Relaxed structures from a DFT study of interstitial C near the interface of Al2O3 on 4H-SiC(0001)

They can include metastable forms and reference structures, such as a clean host or a free molecule. Learned potentials proposed many of the starting structures, and made any amorphous part.

A periodic cell (Al50C76H4O81Si75), relaxed in r2SCAN:
286
Lattice="11.0974 0 0 -0.4268 11.0892 0 0.2194 0.2714 24.2736" pbc="T T T"
C 8.165 0.78 0.114
C 10.314 3.063 0.212
C 7.303 3.73 0.202
C 4.269 4.418 0.16
C 6.473 6.639 0.208
C 0.425 8.191 0.194
C 8.666 8.899 0.247
C 5.573 9.611 0.167
C 0.043 0.077 0.281
C 5.162 1.498 0.303
C 3.418 7.496 0.265
C 2.575 10.46 0.271
C 2.2 2.319 0.366
C 1.28 5.217 0.362
C 9.449 5.964 0.416
Si 4.728 6.168 0.744
Si 6.472 0.247 0.791
Si 8.594 2.504 0.781
Si 5.597 3.252 0.827
Si 1.689 6.997 0.846
Si 6.883 8.384 0.771
Si 8.987 10.667 0.846
Si 0.445 1.825 0.875
Si 7.72 5.434 0.889
Si 3.911 9.191 0.886
Si 0.857 9.883 0.865
Si 3.479 1.056 0.97
Si 2.626 4.038 0.988
Si 10.693 4.723 1.039
Si 9.902 7.685 0.977
C 6.457 0.281 2.716
C 8.588 2.508 2.717
C 5.593 3.251 2.735
C 4.725 6.201 2.682
C 6.902 8.425 2.691
C 9.011 10.655 2.749
C 3.461 1.046 2.817
C 0.479 1.792 2.771
C 2.607 4.011 2.836
C 7.723 5.46 2.777
C 1.734 6.947 2.753
C 9.87 7.696 2.834
C 3.878 9.187 2.766
C 0.897 9.918 2.756
C 10.705 4.726 2.871
Si 5.189 7.918 3.315
Si 1.744 0.548 3.408
Si 9.857 1.292 3.388
Si 6.882 2.013 3.355
Si 3.904 2.779 3.424
Si 8.984 4.222 3.422
Si 6.012 4.976 3.372
Si 3.036 5.746 3.398
Si 0.043 6.463 3.447
Si 8.15 7.193 3.401
Si 2.156 8.673 3.37
Si 10.288 9.431 3.413
Si 7.305 10.148 3.367
Si 4.333 10.902 3.399
Si 0.899 3.5 3.452
C 5.192 7.903 5.215
C 1.75 0.554 5.3
C 9.86 1.294 5.291
C 6.873 2.013 5.266
C 3.896 2.773 5.306
C 0.902 3.505 5.329
C 8.994 4.237 5.309
C 6.021 4.972 5.269
C 3.036 5.735 5.296
C 0.036 6.459 5.322
C 8.147 7.209 5.301
C 2.141 8.664 5.256
C 10.295 9.437 5.307
C 7.3 10.15 5.274
C 4.312 10.892 5.304
Si 3.879 9.118 5.75
Si 6.456 0.291 5.914
Si 3.452 1.053 5.925
Si 0.469 1.782 5.937
Si 8.57 2.517 5.921
Si 5.61 3.252 5.916
Si 2.611 4.008 5.934
Si 10.704 4.733 5.94
Si 7.721 5.481 5.923
Si 4.755 6.192 5.907
Si 1.739 6.944 5.927
Si 9.859 7.708 5.93
Si 6.862 8.438 5.919
Si 0.909 9.923 5.934
Si 9.003 10.659 5.919
C 3.815 8.722 7.544
C 6.475 0.335 7.796
C 3.441 1.157 7.797
C 0.469 1.791 7.823
C 8.575 2.538 7.809
C 5.626 3.244 7.805
C 2.603 4.036 7.819
C 10.697 4.734 7.821
C 7.735 5.501 7.807
C 4.791 6.112 7.796
C 1.7 6.918 7.81
C 9.868 7.724 7.81
C 6.832 8.452 7.825
C 0.935 9.938 7.829
C 8.998 10.666 7.807
Si 8.158 0.827 8.448
Si 5.177 1.544 8.444
Si 10.272 3.014 8.443
Si 4.343 4.44 8.448
Si 3.433 7.186 8.447
Si 10.706 11.148 8.445
Si 2.167 2.343 8.454
Si 7.314 3.788 8.458
Si 1.291 5.218 8.464
Si 9.438 5.999 8.45
Si 6.452 6.704 8.48
Si 0.487 8.202 8.472
Si 8.575 8.937 8.456
C 3.905 9.537 8.639
Si 5.747 9.789 8.613
Si 2.503 10.676 8.599
C 8.12 0.817 10.344
C 5.167 1.555 10.319
C 10.264 3.009 10.322
C 4.331 4.48 10.339
C 9.456 6.015 10.321
C 3.446 7.366 10.321
C 8.58 8.946 10.336
C 10.692 11.145 10.324
C 2.18 2.332 10.366
C 7.322 3.811 10.369
C 1.311 5.222 10.364
C 6.463 6.715 10.368
C 0.494 8.194 10.362
C 5.689 9.702 10.484
C 2.494 10.564 10.47
Si 3.847 9.2 10.694
Si 0.464 1.787 10.912
Si 8.557 2.528 10.912
Si 5.626 3.276 10.93
Si 8.979 10.677 10.924
Si 6.423 0.338 11.039
Si 3.463 1.137 11.025
Si 2.617 4.037 10.958
Si 10.687 4.741 10.953
Si 7.788 5.547 11.047
Si 4.76 6.212 10.971
Si 1.752 6.927 10.973
Si 9.868 7.732 10.973
Si 0.857 9.928 11.002
Si 6.896 8.424 11.065
H 0.5 1.726 12.386
O 10.593 4.674 12.536
H 4.729 6.18 12.461
O 3.697 9.261 12.475
O 8.432 2.466 12.57
O 5.629 3.231 12.597
O 2.785 4.049 12.636
O 1.82 6.882 12.633
O 9.759 7.888 12.627
O 0.815 9.708 12.638
O 9.055 10.749 12.556
O 6.18 0.413 12.664
O 3.649 1.222 12.691
O 8.025 5.681 12.68
O 6.933 8.252 12.655
Al 4.229 10.761 13.418
Al 4.056 2.949 13.571
Al 8.149 7.403 13.589
Al 2.05 8.504 13.636
Al 9.354 4.119 13.662
Al 10.179 9.436 13.703
Al 9.565 1.055 13.772
Al 6.9 2.366 13.773
Al 2.552 5.441 13.933
O 10.331 2.632 14.136
O 10.461 11.124 14.438
O 7.97 1.039 14.624
O 7.748 3.772 14.608
O 8.723 8.892 14.632
O 2.734 10.122 14.568
O 5.186 2.047 14.678
O 3.94 4.43 14.733
O 2.89 7.1 14.718
O 0.497 8.786 14.789
O 2.02 1.653 14.909
Al 1.084 11.024 14.867
O 1.272 4.552 14.963
O 9.766 5.249 15.049
Al 0.712 2.798 15.06
O 5.146 10.479 15.113
O 7.622 6.816 15.258
Al 7.943 5.134 15.742
Al 6.681 11.18 15.776
Al 0.143 5.496 15.976
Al 3.831 9.621 16.053
Al 4.742 1.392 16.236
Al 8.15 8.381 16.229
Al 4.453 4.407 16.416
Al 2.852 7.172 16.477
O 10.951 2.395 16.636
O 0.987 6.892 16.627
Al 0.381 8.619 16.608
O 0.588 10.668 16.623
O 6.242 4.393 16.768
O 4.547 8.011 16.807
O 6.395 1.367 16.909
O 2.326 8.89 16.854
O 7.363 10.009 16.893
O 3.47 11.129 17.009
O 4.057 2.788 17.135
O 9.707 8.453 17.159
O 8.894 5.064 17.323
O 3.264 5.548 17.266
Al 0.234 0.941 17.546
O 0.348 4.707 17.634
Al 6.847 2.941 17.686
O 7.296 7.446 17.724
Al 10.036 3.574 17.75
Al 1.929 10.454 17.849
O 8.527 2.622 18.08
Al 5.63 7.778 18.196
O 1.843 1.113 18.368
Al 1.882 5.18 18.402
Al 8.65 6.478 18.36
O 9.661 11.227 18.54
Al 3.28 2.125 18.57
O 0.584 9.062 18.616
Al 7.12 10.312 18.677
O 5.543 9.48 18.884
Al 9.903 9.071 18.975
O 10.622 2.628 19.239
O 2.383 3.567 19.198
Al 9.149 1.464 19.392
O 6.162 3.453 19.353
O 9.826 7.238 19.426
O 2.689 10.014 19.354
O 4.599 1.188 19.468
O 5.358 6.453 19.504
O 7.366 0.809 19.555
O 8.188 9.302 19.607
O 1.694 6.441 19.677
Al 4.308 10.471 19.663
O 8.135 5.507 19.764
Al 1.786 8.418 19.82
Al 6.474 5.11 19.93
Al 1.014 2.837 20.095
Al 5.924 2.039 20.443
O 3.391 8.135 20.586
Al 9.433 6.28 20.92
O 10.21 9.696 20.945
O 1.516 1.364 21.027
Al 4.426 6.888 21.043
O 9.615 1.157 21.195
O 0.68 4.177 21.177
Al 1.504 5.809 21.417
Al 8.517 9.182 21.4
O 4.516 10.331 21.429
Al 11.154 0.263 21.476
O 1.37 9.076 21.511
O 4.422 2.552 21.596
O 3.421 5.47 21.593
O 11.021 6.836 21.734
O 8.285 7.393 21.711
O 7.203 2.333 21.788
O 6.443 5.14 21.772
O 5.728 7.875 21.842
O 9.249 4.682 22.011
Al 3.028 9.331 22.023
O 7.27 10.354 21.963
Al 2.982 1.437 22.11
Al 8.259 0.938 22.372
Al 7.655 3.951 22.508
Al -0.007 8.519 22.513
Al 5.753 9.593 22.474
Al 3.935 4.059 22.601
Al 6.882 6.779 22.555
Al 10.845 4.188 22.721
O 2.75 10.957 23.021
O 0.382 0.364 23.131
O 3.518 8.042 23.112
O 9.368 9.15 23.109
O 2.598 2.811 23.165
O 1.228 5.242 23.209
H 5.355 1.759 23.483
H 9.724 6.285 23.602

A periodic cell (Al50C76H4O81Si75, charge -2), relaxed in r2SCAN:
286
Lattice="11.0974 0 0 -0.4268 11.0892 0 0.2194 0.2714 24.2736" pbc="T T T"
C 8.182 0.771 0.136
C 10.336 3.088 0.216
C 7.312 3.714 0.233
C 4.281 4.421 0.157
C 6.487 6.64 0.189
C 0.455 8.202 0.16
C 5.599 9.594 0.224
C 2.638 10.336 0.243
C 0.033 0.105 0.298
C 5.179 1.48 0.291
C 2.222 2.299 0.331
C 3.467 7.504 0.281
C 8.682 8.899 0.269
C 1.302 5.231 0.388
C 9.462 5.966 0.429
Si 4.747 6.171 0.742
Si 6.493 0.236 0.791
Si 8.617 2.495 0.783
Si 5.597 3.231 0.82
Si 1.724 7.013 0.836
Si 6.9 8.383 0.787
Si 0.922 9.906 0.817
Si 3.475 0.951 0.858
Si 0.463 1.837 0.869
Si 7.729 5.428 0.879
Si 3.919 9.198 0.943
Si 9.003 10.667 0.883
Si 2.641 4.015 0.97
Si 9.927 7.692 0.961
Si 10.71 4.728 1.051
C 6.466 0.277 2.729
C 8.604 2.5 2.73
C 5.598 3.242 2.742
C 4.736 6.205 2.705
C 6.912 8.412 2.715
C 3.464 1.032 2.765
C 0.49 1.793 2.779
C 2.613 3.998 2.823
C 7.729 5.451 2.784
C 1.745 6.966 2.755
C 9.883 7.691 2.83
C 3.899 9.182 2.814
C 0.891 9.914 2.753
C 9.007 10.644 2.784
C 10.717 4.726 2.887
Si 5.19 7.944 3.335
Si 1.758 0.54 3.388
Si 9.87 1.282 3.393
Si 6.894 2.002 3.355
Si 3.903 2.751 3.396
Si 8.996 4.213 3.425
Si 6.017 4.967 3.371
Si 3.025 5.738 3.363
Si 0.054 6.466 3.443
Si 8.161 7.183 3.397
Si 2.179 8.691 3.393
Si 10.296 9.425 3.41
Si 7.306 10.137 3.383
Si 4.333 10.905 3.393
Si 0.911 3.493 3.452
C 5.176 7.971 5.239
C 1.758 0.541 5.298
C 9.869 1.279 5.303
C 6.887 2.008 5.276
C 3.899 2.764 5.3
C 0.916 3.494 5.339
C 9.005 4.222 5.321
C 6.01 4.981 5.303
C 2.992 5.726 5.256
C 0.034 6.457 5.325
C 8.15 7.186 5.302
C 2.174 8.68 5.301
C 10.29 9.417 5.311
C 7.301 10.131 5.296
C 4.32 10.916 5.291
Si 4.703 6.251 5.752
Si 6.456 0.28 5.916
Si 3.462 1.044 5.921
Si 0.48 1.766 5.934
Si 8.581 2.498 5.933
Si 5.609 3.236 5.915
Si 2.629 3.998 5.929
Si 10.723 4.723 5.945
Si 7.734 5.464 5.931
Si 1.728 6.96 5.923
Si 9.851 7.693 5.932
Si 6.871 8.407 5.929
Si 3.884 9.199 5.899
Si 0.897 9.91 5.93
Si 9.006 10.641 5.922
C 4.404 6.549 7.534
C 6.46 0.237 7.81
C 3.458 1.066 7.813
C 0.484 1.764 7.824
C 8.587 2.487 7.83
C 5.659 3.159 7.8
C 2.66 4.007 7.83
C 10.758 4.71 7.835
C 7.818 5.427 7.814
C 1.653 6.964 7.808
C 9.829 7.693 7.819
C 6.851 8.369 7.836
C 3.858 9.278 7.799
C 0.892 9.906 7.822
C 9.001 10.635 7.814
Si 5.197 1.464 8.44
Si 3.252 7.651 8.43
Si 10.712 11.125 8.447
Si 8.144 0.76 8.454
Si 2.186 2.278 8.46
Si 10.294 2.983 8.451
Si 7.333 3.734 8.483
Si 1.358 5.22 8.479
Si 9.495 5.953 8.468
Si 0.412 8.188 8.466
Si 8.559 8.918 8.467
Si 5.587 9.62 8.487
Si 2.583 10.462 8.463
Si 4.382 4.231 8.576
C 4.991 5.952 8.61
Si 6.694 6.646 8.612
C 8.119 0.756 10.35
C 5.188 1.497 10.314
C 10.274 2.972 10.335
C 9.487 5.976 10.347
C 3.376 7.506 10.289
C 8.57 8.931 10.35
C 10.717 11.105 10.332
C 2.179 2.259 10.371
C 7.324 3.768 10.412
C 4.309 4.316 10.431
C 1.353 5.194 10.382
C 0.457 8.161 10.359
C 5.583 9.61 10.395
C 2.596 10.429 10.364
C 6.593 6.694 10.467
Si 4.745 6.189 10.626
Si 0.467 1.741 10.92
Si 8.559 2.473 10.924
Si 8.998 10.643 10.941
Si 6.406 0.251 11.001
Si 3.484 1.052 10.971
Si 5.633 3.198 11.003
Si 2.61 3.96 11.01
Si 10.719 4.71 10.967
Si 1.745 6.926 10.978
Si 9.851 7.713 10.997
Si 3.855 9.157 10.975
Si 0.899 9.876 10.966
Si 7.836 5.501 11.116
Si 6.89 8.41 11.08
H 4.609 6.213 12.168
H 0.489 1.7 12.395
O 10.623 4.651 12.55
O 6.185 0.311 12.626
O 3.623 1.137 12.641
O 8.437 2.4 12.581
O 1.832 6.882 12.637
O 3.735 9.25 12.626
O 0.888 9.688 12.609
O 9.075 10.736 12.575
O 5.616 3.135 12.666
O 2.726 3.982 12.684
O 8.094 5.642 12.749
O 9.746 7.897 12.65
O 6.935 8.305 12.678
Al 4.263 10.826 13.517
Al 3.944 2.851 13.626
Al 8.134 7.449 13.643
Al 9.346 4.187 13.686
Al 2.03 8.501 13.686
Al 10.183 9.443 13.741
Al 9.568 1.079 13.773
Al 6.914 2.353 13.795
Al 2.585 5.451 13.934
O 10.312 2.666 14.164
O 10.519 11.158 14.408
O 7.961 1.027 14.634
O 7.736 3.772 14.612
O 2.729 10.186 14.602
O 5.082 1.88 14.667
O 2.909 7.116 14.723
O 8.722 8.908 14.682
O 2.067 1.773 14.824
O 3.928 4.383 14.753
O 0.484 8.735 14.784
Al 1.142 11.13 14.863
O 1.263 4.622 14.953
Al 0.713 2.879 15.053
O 9.744 5.295 15.074
O 5.199 10.401 15.121
O 7.573 6.844 15.29
Al 7.85 5.147 15.758
Al 6.678 11.179 15.815
Al 0.134 5.568 15.963
Al 3.871 9.63 16.085
Al 4.706 1.419 16.315
Al 8.11 8.408 16.306
Al 4.427 4.422 16.445
Al 2.909 7.215 16.488
O 11.027 2.461 16.644
Al 0.413 8.64 16.623
O 0.637 10.707 16.587
O 6.216 4.372 16.72
O 1.04 6.909 16.656
O 4.573 8.054 16.816
O 2.344 8.918 16.848
O 6.367 1.378 16.893
O 7.398 10.055 16.944
O 3.488 11.125 17.023
O 4.041 2.814 17.2
O 3.269 5.584 17.249
O 9.724 8.472 17.154
O 8.772 5.087 17.324
Al 0.279 0.975 17.507
O 0.264 4.787 17.601
Al 6.857 2.935 17.655
Al 9.959 3.632 17.7
O 7.215 7.532 17.823
O 8.526 2.567 17.91
Al 1.954 10.485 17.871
O 1.871 1.137 18.337
Al 1.816 5.305 18.335
Al 8.518 6.463 18.409
Al 5.424 7.833 18.398
O 10.135 0.267 18.49
O 0.624 9.03 18.586
Al 3.23 2.201 18.663
Al 7.176 10.341 18.742
Al 9.971 8.949 18.968
O 5.591 9.604 18.991
O 2.286 3.687 19.118
O 10.426 2.888 19.282
O 6.21 3.391 19.323
Al 9.188 1.507 19.389
O 9.779 7.188 19.41
O 2.616 10.072 19.428
O 4.561 1.17 19.547
O 5.486 6.273 19.496
O 7.397 0.868 19.553
O 1.64 6.501 19.642
O 3.767 7.947 19.61
Al 1.987 8.37 19.717
O 8.359 9.418 19.662
O 8.175 5.409 19.799
Al 4.24 10.42 19.825
Al 0.834 3.194 20.037
Al 6.528 4.992 19.997
Al 5.978 1.997 20.424
Al 4.411 6.904 20.835
O 1.293 1.812 20.933
Al 9.387 6.244 20.939
O 9.662 1.03 21.129
O 10.462 9.636 21.094
O 0.612 4.474 21.155
Al 1.465 6.094 21.448
Al 0.327 0.321 21.53
O 4.369 2.688 21.504
O 1.751 8.39 21.547
Al 8.592 9.219 21.462
O 3.393 5.62 21.591
O 4.346 10.278 21.606
O 8.232 7.408 21.664
O 5.668 7.824 21.744
Al 2.823 1.612 21.843
O 7.225 2.286 21.806
O 6.462 5.071 21.816
O 10.872 6.831 21.79
O 7.218 10.295 21.989
O 1.798 11.04 21.96
O 9.22 4.668 22.066
Al 8.353 0.868 22.364
Al 0.052 8.483 22.438
Al 6.837 6.765 22.507
Al 5.647 9.494 22.535
Al 7.663 3.896 22.552
Al 3.904 4.15 22.564
Al 2.796 9.707 22.575
Al 10.861 4.291 22.728
O 2.593 2.836 23.136
O 9.367 9.109 23.143
O 11.042 0.556 23.192
O 1.249 5.328 23.23
O 3.699 8.229 23.165
H 5.392 1.745 23.468
H 9.73 6.293 23.616

A periodic cell (Al50C76H4O81Si75, charge -2), relaxed in r2SCAN:
286
Lattice="11.0974 0 0 -0.4268 11.0892 0 0.2194 0.2714 24.2736" pbc="T T T"
C 8.172 0.774 0.113
C 10.322 3.058 0.209
C 7.31 3.724 0.199
C 4.276 4.41 0.155
C 6.483 6.631 0.205
C 0.436 8.183 0.198
C 8.679 8.891 0.241
C 5.582 9.604 0.163
C 0.051 0.07 0.281
C 5.169 1.491 0.299
C 3.428 7.488 0.256
C 2.582 10.453 0.269
C 2.206 2.313 0.365
C 1.289 5.213 0.365
C 9.457 5.957 0.413
Si 4.737 6.16 0.749
Si 6.479 0.24 0.799
Si 8.601 2.498 0.787
Si 5.603 3.244 0.832
Si 6.894 8.377 0.773
Si 0.452 1.819 0.881
Si 7.728 5.427 0.894
Si 1.704 6.993 0.86
Si 3.92 9.182 0.89
Si 0.866 9.877 0.875
Si 8.995 10.66 0.851
Si 3.485 1.05 0.971
Si 2.634 4.032 0.995
Si 10.702 4.719 1.045
Si 9.912 7.677 0.983
C 6.463 0.271 2.711
C 8.595 2.5 2.714
C 5.6 3.242 2.732
C 4.737 6.191 2.672
C 6.919 8.415 2.68
C 9.017 10.647 2.745
C 3.465 1.04 2.809
C 0.484 1.788 2.769
C 2.616 4.008 2.836
C 7.734 5.449 2.774
C 1.752 6.949 2.759
C 9.884 7.687 2.83
C 3.892 9.178 2.759
C 0.907 9.911 2.758
C 10.716 4.723 2.871
Si 5.206 7.906 3.324
Si 1.749 0.543 3.414
Si 9.863 1.282 3.394
Si 6.887 2.002 3.364
Si 3.911 2.771 3.432
Si 8.996 4.214 3.43
Si 6.021 4.966 3.381
Si 3.051 5.745 3.41
Si 8.165 7.182 3.407
Si 2.178 8.678 3.404
Si 10.296 9.423 3.42
Si 7.309 10.135 3.376
Si 4.335 10.892 3.41
Si 0.908 3.496 3.459
Si 0.064 6.462 3.46
C 5.223 7.885 5.192
C 1.745 0.555 5.294
C 9.862 1.284 5.288
C 6.877 1.998 5.264
C 3.898 2.766 5.306
C 0.912 3.502 5.328
C 9.012 4.223 5.31
C 6.034 4.957 5.271
C 3.054 5.738 5.296
C 0.069 6.462 5.328
C 8.177 7.187 5.292
C 2.179 8.689 5.282
C 10.296 9.429 5.301
C 7.299 10.134 5.27
C 4.306 10.891 5.288
Si 3.947 9.106 5.843
Si 6.44 0.268 5.924
Si 3.446 1.041 5.937
Si 0.469 1.78 5.942
Si 8.57 2.5 5.926
Si 5.614 3.236 5.926
Si 2.623 4.014 5.938
Si 10.723 4.736 5.946
Si 7.737 5.466 5.926
Si 4.774 6.197 5.925
Si 1.78 6.973 5.949
Si 9.881 7.699 5.943
Si 6.888 8.41 5.939
Si 0.907 9.927 5.945
Si 8.995 10.646 5.925
C 4.21 8.804 7.574
C 6.408 0.263 7.793
C 3.386 1.157 7.799
C 0.449 1.804 7.823
C 8.559 2.503 7.81
C 5.614 3.206 7.809
C 2.607 4.052 7.815
C 10.725 4.745 7.822
C 7.761 5.464 7.803
C 4.809 6.104 7.803
C 1.781 6.986 7.821
C 9.917 7.712 7.817
C 6.958 8.398 7.82
C 0.824 9.974 7.816
C 8.96 10.662 7.803
Si 8.09 0.774 8.44
Si 5.13 1.481 8.443
Si 2.152 2.362 8.449
Si 10.261 3.018 8.438
Si 7.306 3.759 8.444
Si 4.352 4.445 8.437
Si 9.457 5.997 8.444
Si 3.537 7.358 8.425
Si 10.644 11.165 8.437
Si 1.335 5.271 8.453
Si 6.487 6.687 8.46
Si 0.523 8.228 8.472
Si 8.608 8.913 8.453
Si 5.594 9.616 8.478
Si 2.359 10.687 8.636
C 3.627 9.563 8.704
C 8.083 0.792 10.341
C 5.142 1.534 10.321
C 10.248 3.013 10.32
C 4.339 4.468 10.332
C 9.468 6.013 10.319
C 3.486 7.361 10.335
C 8.592 8.935 10.338
C 10.652 11.161 10.32
C 2.158 2.361 10.366
C 7.322 3.793 10.357
C 1.321 5.244 10.354
C 6.487 6.685 10.362
C 0.508 8.214 10.375
C 5.663 9.623 10.411
C 2.428 10.624 10.55
Si 3.799 9.233 10.598
Si 0.448 1.794 10.902
Si 8.538 2.504 10.894
Si 5.626 3.253 10.902
Si 2.62 4.056 10.94
Si 10.702 4.747 10.94
Si 8.953 10.669 10.915
Si 6.376 0.259 10.988
Si 3.432 1.165 11.043
Si 7.801 5.527 11.031
Si 4.779 6.202 10.965
Si 1.787 6.947 10.951
Si 9.88 7.734 10.968
Si 6.886 8.406 11.038
Si 0.823 9.96 11.023
H 0.48 1.727 12.38
O 10.631 4.676 12.529
H 4.772 6.134 12.46
O 3.617 9.256 12.514
O 6.133 0.319 12.625
O 8.426 2.458 12.565
O 5.656 3.234 12.582
O 2.795 4.074 12.626
O 1.834 6.888 12.627
O 9.761 7.879 12.634
O 6.938 8.22 12.638
O 9.043 10.75 12.556
O 3.645 1.284 12.721
O 8.065 5.636 12.681
O 0.755 9.738 12.669
Al 4.181 10.764 13.386
Al 4.088 2.989 13.542
Al 9.35 4.16 13.625
Al 8.159 7.397 13.57
Al 2.101 8.534 13.585
Al 9.542 1.077 13.746
Al 10.157 9.454 13.686
Al 6.907 2.408 13.772
Al 2.55 5.467 13.898
O 10.307 2.655 14.135
O 10.397 11.137 14.476
O 7.947 1.056 14.612
O 7.756 3.79 14.615
O 8.714 8.891 14.629
O 2.72 10.143 14.601
O 5.212 2.11 14.686
O 3.944 4.457 14.72
O 2.89 7.115 14.718
O 0.495 8.838 14.805
O 1.963 1.608 14.949
Al 1.03 10.976 14.861
Al 0.693 2.792 15.047
O 1.279 4.547 14.958
O 9.772 5.274 15.04
O 5.102 10.564 15.159
O 7.618 6.821 15.254
Al 7.962 5.148 15.733
Al 6.678 11.203 15.777
Al 0.153 5.496 15.96
Al 3.801 9.648 16.066
Al 4.748 1.366 16.2
Al 8.143 8.385 16.218
Al 4.449 4.401 16.398
Al 2.847 7.18 16.467
O 10.924 2.412 16.639
O 0.98 6.9 16.617
Al 0.37 8.625 16.604
O 0.56 10.651 16.646
O 6.232 4.404 16.778
O 4.541 8.03 16.806
O 6.391 1.374 16.922
O 2.319 8.893 16.883
O 7.357 10.018 16.887
O 3.447 11.149 17.05
O 4.054 2.778 17.109
O 9.693 8.445 17.169
O 8.899 5.081 17.319
O 3.264 5.553 17.262
Al 0.211 0.943 17.518
O 0.35 4.716 17.632
Al 6.831 2.952 17.684
O 7.286 7.454 17.723
Al 10.029 3.589 17.753
Al 1.903 10.457 17.868
O 8.511 2.647 18.091
Al 5.62 7.788 18.194
O 1.808 1.124 18.374
Al 1.887 5.177 18.396
Al 8.65 6.496 18.352
Al 3.275 2.108 18.535
O 9.635 11.25 18.529
O 0.575 9.058 18.631
Al 7.12 10.323 18.673
O 5.538 9.492 18.882
Al 9.898 9.07 18.984
O 2.388 3.56 19.182
O 10.604 2.657 19.253
Al 9.139 1.484 19.395
O 6.152 3.46 19.358
O 9.825 7.239 19.431
O 2.667 10.033 19.38
O 4.591 1.194 19.47
O 5.356 6.462 19.507
O 7.362 0.816 19.558
O 8.181 9.302 19.605
O 1.696 6.436 19.678
Al 4.298 10.478 19.661
O 8.132 5.515 19.755
Al 1.782 8.414 19.824
Al 6.472 5.117 19.927
Al 1.018 2.831 20.079
Al 5.915 2.044 20.445
O 3.397 8.139 20.571
Al 9.431 6.275 20.919
O 10.208 9.711 20.923
O 1.512 1.363 21.026
Al 4.426 6.894 21.054
O 9.611 1.165 21.196
O 0.695 4.167 21.177
Al 1.509 5.801 21.418
Al 8.526 9.184 21.4
O 4.523 10.327 21.426
Al 11.149 0.267 21.477
O 1.369 9.052 21.518
O 4.421 2.55 21.599
O 3.426 5.467 21.589
O 11.021 6.826 21.732
O 8.288 7.393 21.707
O 7.202 2.334 21.785
O 6.452 5.143 21.768
O 5.737 7.877 21.839
O 9.256 4.676 22.001
Al 3.029 9.331 22.023
O 7.278 10.354 21.961
Al 2.977 1.437 22.111
Al 8.259 0.939 22.378
Al 7.659 3.95 22.511
Al 0.005 8.497 22.536
Al 5.76 9.594 22.476
Al 3.933 4.055 22.607
Al 6.887 6.779 22.558
Al 10.854 4.184 22.723
O 2.748 10.952 23.011
O 0.386 0.36 23.129
O 3.523 8.027 23.096
O 9.386 9.143 23.099
O 2.592 2.811 23.16
O 1.236 5.244 23.207
H 5.364 1.751 23.479
H 9.73 6.276 23.6
